Calculated properties

* Ca₂Pd₃AuAl₄ (P4̄m2): r2SCAN spectral reflectance R(λ) at 450 nm 65 %, spectral reflectance R(λ) at 550 nm 73 %, spectral reflectance R(λ) at 633 nm 73 %, spectral reflectance R(λ) at 650 nm 75 %
* Ti2FeCo3 (R-3m): r2SCAN spectral reflectance R(λ) at 450 nm 56 %, spectral reflectance R(λ) at 550 nm 56 %, spectral reflectance R(λ) at 633 nm 62 %, spectral reflectance R(λ) at 650 nm 62 %
* Mg₂PtGe₂ (C2/m): r2SCAN spectral reflectance R(λ) at 450 nm 52 %, spectral reflectance R(λ) at 550 nm 49 %, spectral reflectance R(λ) at 633 nm 49 %, spectral reflectance R(λ) at 650 nm 49 %
* Ta₂NbPt₃ (Pmma): r2SCAN spectral reflectance R(λ) at 450 nm 55 %, spectral reflectance R(λ) at 550 nm 62 %, spectral reflectance R(λ) at 633 nm 63 %, spectral reflectance R(λ) at 650 nm 62 %
* HfGa₂Al₈ (Immm): r2SCAN spectral reflectance R(λ) at 450 nm 68 %, spectral reflectance R(λ) at 550 nm 69 %, spectral reflectance R(λ) at 633 nm 68 %, spectral reflectance R(λ) at 650 nm 69 %
* CaYNi₄Si₄ (P4/mmm): r2SCAN spectral reflectance R(λ) at 450 nm 38 %, spectral reflectance R(λ) at 550 nm 39 %, spectral reflectance R(λ) at 633 nm 52 %, spectral reflectance R(λ) at 650 nm 54 %
* Mg₃Pd₂Sn (Cmmm): r2SCAN spectral reflectance R(λ) at 450 nm 58 %, spectral reflectance R(λ) at 550 nm 62 %, spectral reflectance R(λ) at 633 nm 58 %, spectral reflectance R(λ) at 650 nm 58 %
* EuIr₂Si₂ (I4/mmm): r2SCAN spectral reflectance R(λ) at 450 nm 39 %, spectral reflectance R(λ) at 550 nm 43 %, spectral reflectance R(λ) at 633 nm 48 %, spectral reflectance R(λ) at 650 nm 50 %